First-principles data

hexagonal Ir₆CdSn₂B₃ (No. 189) by r2SCAN -> ΔEf -0.3 eV atom⁻¹